First-principles data

CeLiCsTe₃ (space group P2₁/m) by r2SCAN+rVV10 → field gradient Vzz (Cs) -3.32 ×10²¹ V/m², field gradient's asymmetry (Cs) 0.55, quadrupole coupling size (Cs) 0.276 MHz, highest NQR line (Cs) 0.057 MHz, field gradient Vzz (Li) -0.033 ×10²¹ V/m², field gradient's asymmetry (Li) 0.85
CdTl₂K₂F₆ (space group C2/m) by DFT-r2SCAN → field gradient Vzz (Cd) 3.20 ×10²¹ V/m², field gradient's asymmetry (Cd) 0.95
Mg₄GeS₆ (space group Cc) by DFT-r2SCAN → field gradient Vzz (Ge) 2.12 ×10²¹ V/m², field gradient's asymmetry (Ge) 0.65, quadrupole coupling size (Ge) 10.0 MHz, highest NQR line (Ge) 1.61 MHz
RhPdMnSe₄ (space group Cm) by DFT-r2SCAN → field gradient Vzz (Mn) -1.23 ×10²¹ V/m², field gradient's asymmetry (Mn) 0.24, quadrupole coupling size (Mn) 9.85 MHz, highest NQR line (Mn) 2.92 MHz, field gradient Vzz (Rh) 2.31 ×10²¹ V/m², field gradient's asymmetry (Rh) 0.71
Cs₃H₂Br (space group P3̄m1) by r2SCAN+rVV10 → field gradient Vzz (H) -0.016 ×10²¹ V/m², field gradient's asymmetry (H) 0.00, quadrupole coupling size (H) 0.0011 MHz, highest NQR line (H) 0.0008 MHz, field gradient Vzz (Br) 2.24 ×10²¹ V/m², field gradient's asymmetry (Br) 0.00
MoO₂ICl (space group Cc) by r2SCAN+rVV10 → field gradient Vzz (Mo) -18.6 ×10²¹ V/m², field gradient's asymmetry (Mo) 0.17, quadrupole coupling size (Mo) 9.89 MHz, highest NQR line (Mo) 2.95 MHz, field gradient Vzz (I) -39.6 ×10²¹ V/m², field gradient's asymmetry (I) 0.07
Ba3Pd8Ag (space group R3m) by DFT-r2SCAN → field gradient Vzz (Ag) -2.95 ×10²¹ V/m², field gradient's asymmetry (Ag) 0.00
Ga₂InTlBr₈ (space group I4̄m2) by r2SCAN+rVV10 → field gradient Vzz (Tl) -4.82 ×10²¹ V/m², field gradient's asymmetry (Tl) 0.00, field gradient Vzz (In) -2.00 ×10²¹ V/m², field gradient's asymmetry (In) 0.00, quadrupole coupling size (In) 37.4 MHz, highest NQR line (In) 6.23 MHz
CuNi₃Ca₂Sb₄ (space group P4̄m2) by DFT-r2SCAN → field gradient Vzz (Ca) 0.78 ×10²¹ V/m², field gradient's asymmetry (Ca) 0.42, quadrupole coupling size (Ca) 0.766 MHz, highest NQR line (Ca) 0.161 MHz, field gradient Vzz (Cu) -0.34 ×10²¹ V/m², field gradient's asymmetry (Cu) 0.00
BiSc₆As₂S₃ (space group C2/m) by DFT-r2SCAN → field gradient Vzz (Bi) 10.3 ×10²¹ V/m², field gradient's asymmetry (Bi) 0.19, quadrupole coupling size (Bi) 105 MHz, highest NQR line (Bi) 17.4 MHz, field gradient Vzz (As) 0.76 ×10²¹ V/m², field gradient's asymmetry (As) 0.34
SnGeO₃ (space group R3̄) by r2SCAN+rVV10 → field gradient Vzz (O) -9.33 ×10²¹ V/m², field gradient's asymmetry (O) 0.10, quadrupole coupling size (O) 5.77 MHz, highest NQR line (O) 1.73 MHz
Pb₂PdEu (space group Cmcm) by DFT-r2SCAN → field gradient Vzz (Eu) -6.43 ×10²¹ V/m², field gradient's asymmetry (Eu) 0.48, quadrupole coupling size (Eu) 140 MHz, highest NQR line (Eu) 40.5 MHz, field gradient Vzz (Pd) -3.17 ×10²¹ V/m², field gradient's asymmetry (Pd) 0.67
ZrMo3 (space group P4/mmm) by DFT-r2SCAN → field gradient Vzz (Zr) 0.49 ×10²¹ V/m², field gradient's asymmetry (Zr) 0.00, quadrupole coupling size (Zr) 2.07 MHz, highest NQR line (Zr) 0.620 MHz
NiCu₂O₄ (space group C2/c) by r2SCAN+U → field gradient Vzz (Ni) -1.02 ×10²¹ V/m², field gradient's asymmetry (Ni) 0.60, quadrupole coupling size (Ni) 3.98 MHz, highest NQR line (Ni) 2.11 MHz
ZnFe₂Sc₃ (space group P4/mmm) by DFT-r2SCAN → field gradient Vzz (Fe) 2.94 ×10²¹ V/m², field gradient's asymmetry (Fe) 0.00, field gradient Vzz (Zn) -0.43 ×10²¹ V/m², field gradient's asymmetry (Zn) 0.00, quadrupole coupling size (Zn) 1.27 MHz, highest NQR line (Zn) 0.381 MHz
Al₂CaSe₂S₂ (space group Cccm) by DFT-r2SCAN → field gradient Vzz (Ca) 1.16 ×10²¹ V/m², field gradient's asymmetry (Ca) 0.41, quadrupole coupling size (Ca) 1.15 MHz, highest NQR line (Ca) 0.242 MHz, field gradient Vzz (Al) -1.26 ×10²¹ V/m², field gradient's asymmetry (Al) 0.26
Ga₂IrNiFe₂Mn₂ (space group P4̄m2) by DFT-r2SCAN → field gradient Vzz (Mn) 2.94 ×10²¹ V/m², field gradient's asymmetry (Mn) 0.92, quadrupole coupling size (Mn) 23.5 MHz, highest NQR line (Mn) 6.28 MHz, field gradient Vzz (Ni) -1.85 ×10²¹ V/m², field gradient's asymmetry (Ni) 0.51
InNi₃Sc₃ (space group Cmcm) by DFT-r2SCAN → field gradient Vzz (In) 20.3 ×10²¹ V/m², field gradient's asymmetry (In) 0.40, quadrupole coupling size (In) 379 MHz, highest NQR line (In) 62.3 MHz
Zn₂Rh (space group Cmcm) by DFT-r2SCAN → field gradient Vzz (Rh) -3.80 ×10²¹ V/m², field gradient's asymmetry (Rh) 0.71
Cd₃Tl₂F₈ (space group C2/m) by DFT-r2SCAN → field gradient Vzz (Tl) -3.19 ×10²¹ V/m², field gradient's asymmetry (Tl) 0.65
BaZnSe₂O₆ (space group P2₁/c) by DFT-r2SCAN → field gradient Vzz (Ba) 6.97 ×10²¹ V/m², field gradient's asymmetry (Ba) 0.91, quadrupole coupling size (Ba) 39.7 MHz, highest NQR line (Ba) 22.4 MHz, field gradient Vzz (Zn) 5.07 ×10²¹ V/m², field gradient's asymmetry (Zn) 0.35
CaMnRh (space group P4/nmm) by DFT-r2SCAN → field gradient Vzz (Ca) -0.83 ×10²¹ V/m², field gradient's asymmetry (Ca) 0.93, quadrupole coupling size (Ca) 0.816 MHz, highest NQR line (Ca) 0.159 MHz, field gradient Vzz (Mn) -0.49 ×10²¹ V/m², field gradient's asymmetry (Mn) 0.66
CrLaTe₃ (space group Pnma) by r2SCAN+rVV10 → field gradient Vzz (La) 2.36 ×10²¹ V/m², field gradient's asymmetry (La) 0.60, quadrupole coupling size (La) 11.8 MHz, highest NQR line (La) 2.43 MHz, field gradient Vzz (Cr) 0.78 ×10²¹ V/m², field gradient's asymmetry (Cr) 0.85
Sn₅Ca (space group P6/mmm) by DFT-r2SCAN → field gradient Vzz (Ca) -2.06 ×10²¹ V/m², field gradient's asymmetry (Ca) 0.00, quadrupole coupling size (Ca) 2.03 MHz, highest NQR line (Ca) 0.436 MHz
TlSbP₂Se₆ (space group P2₁) by r2SCAN+rVV10 → field gradient Vzz (Tl) -2.46 ×10²¹ V/m², field gradient's asymmetry (Tl) 0.62, field gradient Vzz (Sb) -12.2 ×10²¹ V/m², field gradient's asymmetry (Sb) 0.16, quadrupole coupling size (Sb) 160 MHz, highest NQR line (Sb) 47.6 MHz
Rh3ZnIn2 (space group P4/mmm) by DFT-r2SCAN → field gradient Vzz (Zn) 0.34 ×10²¹ V/m², field gradient's asymmetry (Zn) 0.00, quadrupole coupling size (Zn) 0.994 MHz, highest NQR line (Zn) 0.298 MHz, field gradient Vzz (In) -0.30 ×10²¹ V/m², field gradient's asymmetry (In) 0.00
Sr₆As₂N (space group P2₁/c) by r2SCAN+rVV10 → field gradient Vzz (As) -5.96 ×10²¹ V/m², field gradient's asymmetry (As) 0.72, quadrupole coupling size (As) 44.9 MHz, highest NQR line (As) 24.3 MHz, field gradient Vzz (N) -1.40 ×10²¹ V/m², field gradient's asymmetry (N) 0.74
Zn₂AgRh (space group P4/mmm) by DFT-r2SCAN → field gradient Vzz (Rh) 3.98 ×10²¹ V/m², field gradient's asymmetry (Rh) 0.00, field gradient Vzz (Ag) -2.55 ×10²¹ V/m², field gradient's asymmetry (Ag) 0.00, field gradient Vzz (Zn) 1.03 ×10²¹ V/m², field gradient's asymmetry (Zn) 0.00
TlP2 (space group P21/c) by r2SCAN+rVV10 → field gradient Vzz (Tl) -18.9 ×10²¹ V/m², field gradient's asymmetry (Tl) 0.25
Mg₂KRb₂Cl₇ (space group I4/mmm) by r2SCAN+rVV10 → field gradient Vzz (Rb) -1.08 ×10²¹ V/m², field gradient's asymmetry (Rb) 0.00, quadrupole coupling size (Rb) 3.48 MHz, highest NQR line (Rb) 1.74 MHz, field gradient Vzz (K) 0.168 ×10²¹ V/m², field gradient's asymmetry (K) 0.00
Al₉Y₂La (space group R3̄m) by DFT-r2SCAN → field gradient Vzz (La) 0.39 ×10²¹ V/m², field gradient's asymmetry (La) 0.00, quadrupole coupling size (La) 1.93 MHz, highest NQR line (La) 0.414 MHz, field gradient Vzz (Y) 0.98 ×10²¹ V/m², field gradient's asymmetry (Y) 0.00
RuTeSe (space group P2₁3) by DFT-r2SCAN → field gradient Vzz (Ru) -5.14 ×10²¹ V/m², field gradient's asymmetry (Ru) 0.00, quadrupole coupling size (Ru) 57.2 MHz, highest NQR line (Ru) 17.2 MHz, field gradient Vzz (Te) 47.3 ×10²¹ V/m², field gradient's asymmetry (Te) 0.00